Simulation summary

orthorhombic Cu$_3$SeS$_2$ in Imm2, orthorhombic
functional: r²SCAN
volume: 18.1 Å³/atom

tetragonal NaMn$_2$Ge$_2$ in I4/mmm, tetragonal
functional: r²SCAN
computed band gap: 0.00 eV

monoclinic NbV$_2$O$_6$ in Pc, monoclinic
functional: r2SCAN+U
bulk modulus: 196 GPa

tetragonal ZnBeTe$_2$ in P-4m2, tetragonal
functional: r²SCAN
volume: 25.6 Å³/atom

triclinic Be$_4$Si$_{11}$H$_{21}$ in P-1, triclinic
functional: r2SCAN with independent particles and HSE06's gap, at long wavelengths
long-wave birefringence by independent particles: 0.415
long-wave refractive index by independent particles: 1.97

trigonal Li$_8$Sb in P-3m1, trigonal
functional: r²SCAN
shear modulus: 16 GPa
Young's modulus: 37 GPa

MgAlSiP3 in Cc
functional: r²SCAN
shear modulus: 42 GPa
Young's modulus: 109 GPa

ZnAl2SnSb4 in I-42m, temperature: 300
functional: Boltzmann equation in r2SCAN
mean lattice thermal conductivity at 300 K by the Boltzmann equation in r2SCAN: 20.69 W/(m K)
lattice thermal conductivity in its worst direction at 300 K by the Boltzmann equation in r2SCAN: 19.21 W/(m K)
ratio of the best direction's lattice thermal conductivity to the worst's at 300 K by the Boltzmann equation in r2SCAN: 1.12
mean width of the phonons, as a share of their frequency, at 300 K by the Boltzmann equation in r2SCAN: 0.50 %
share of the lattice thermal conductivity that is tunnelling between modes at 300 K by the Boltzmann equation in r2SCAN: 0.35 %

Ca2YCu3O6 in C2/m
functional: r²SCAN
least plasma energy over polarisations: 0.37 eV
ratio of the second-greatest to the greatest of the three principal plasma energies: 0.98
share of sunlight that a flat surface absorbs: 56 %
transmittance of daylight through a film 10 nm thick: 87 %
plasmonic quality −ε1/ε2 at 633 nm: 0.00
reflectance at 633 nm: 20 %

monoclinic SbAsTe$_3$ in C2/m, monoclinic
functional: r2SCAN+rVV10
shear modulus: 17 GPa
Young's modulus: 42 GPa

tetragonal Sc$_2$GeSe$_2$ in P4/nmm, tetragonal
functional: r²SCAN
shear modulus: 50 GPa
Young's modulus: 122 GPa

cubic RbHgCdF$_6$ in F-43m, cubic
functional: r²SCAN
remark: the magnetic order is undecided
net magnetic moment: 0.03 μB/atom

tetragonal Ti$_5$Sn$_2$H$_8$ in I4/mmm, tetragonal
functional: r²SCAN
net magnetic moment: 0.00 μB/atom

orthorhombic BaCu$_2$O$_4$ in Fmmm, orthorhombic, temperature: 300
functional: Boltzmann equation in PET-MAD, on a structure that the potential relaxed and DFT didn't
share of the lattice thermal conductivity that is tunnelling between modes at 300 K by the Boltzmann equation in a learned potential: 3.00 %
share of the heat-carrying phonons' scattering that is by four-phonon collisions at 300 K by the Boltzmann equation in a learned potential: 11.0 %
free path beyond which half of the heat is carried at 300 K by the Boltzmann equation in a learned potential: 14.0 nm
lattice thermal conductivity along a at 300 K by the Boltzmann equation in a learned potential: 3.80 W/(m K)
lattice thermal conductivity along b at 300 K by the Boltzmann equation in a learned potential: 4.77 W/(m K)
lattice thermal conductivity along c at 300 K by the Boltzmann equation in a learned potential: 26.13 W/(m K)

monoclinic Mg$_6$SeS$_5$ in C2/m, monoclinic
functional: HSE
computed band gap: 3.53 eV

Sr3Ca2LuAlSn5O18 in P21/m, (011) surface
functional: r²SCAN
ionization energy: 4.79 eV